Computed values

Task: estimate the ωB97X-D3(BJ) result for the gas-phase TS for protolytic formation of Ta(CH$_{3}$O)(CH$_{3}$)$_{3}$Cl from Ta(CH$_{3}$)$_{3}$Cl$_{2}$ and CH$_{3}$OH with release of HCl (on the singlet potential energy surface).
Answer: d(Ta–Cl) of the breaking bond 2.97 Å, Ta-Cl Mayer bond order (breaking bond) 0.34, d(H–O) of the breaking bond 1.25 Å, H-O Mayer bond order (breaking bond) 0.35, forming Ta–O bond length 2.02 Å and Mayer bond order of the incipient Ta···O bond 0.73

Task: estimate the ωB97X-D3(BJ) result for the gas-phase TS for protolytic formation of TaH$_{3}$Cl$_{2}$ from TaH$_{2}$Cl$_{3}$ and H$_{2}$ with release of HCl (on the singlet potential energy surface).
Answer: d(Ta–Cl) of the breaking bond 2.80 Å, Ta-Cl Mayer bond order (breaking bond) 0.34, breaking H-H bond distance 1.56 Å, Mayer bond order for the hydrogen–hydrogen bond being cleaved 0.06, forming Ta–H bond length 1.78 Å and Mayer bond order of the incipient Ta···H bond 0.87

Task: estimate the ωB97X-D3(BJ) result for an intermediate of the gas-phase ligand exchange TaCl5 + In(CH3)3 → Ta(CH3)Cl4 + In(CH3)2Cl (singlet, with both the old and the new bonds, off the path).
Answer: Ta–Cl distance (bond broken in the reaction) 2.54 Å, tantalum-chlorine bond order from Mayer analysis for the bond that the reaction breaks 0.62, In–C distance (bond broken in the reaction) 2.45 Å, indium-carbon bond order from Mayer analysis for the bond that the reaction breaks 0.30, r_Ta–C (bond formed during the reaction) 2.30 Å and Mayer bond order of the Ta–C bond formed in the reaction 0.79

Task: estimate the ωB97X-D3(BJ) result for the homogeneous gas reaction in which TaCl$_{5}$ and GeH$_{4}$ swap ligands to yield TaHCl$_{4}$ and GeH$_{3}$Cl.
Answer: reacting Ta-Cl bond length in reactant 1 2.27 Å, first-reactant Mayer bond order for the Ta–Cl bond that undergoes reaction 1.22, Hirshfeld atomic charge on tantalum in reactant 1 0.61 e, Ge–H bond length (reacting bond, second reactant) 1.53 Å, second-reactant Mayer bond order for the Ge–H bond that undergoes reaction 0.96 and Ge Hirshfeld charge (reactant 2) 0.24 e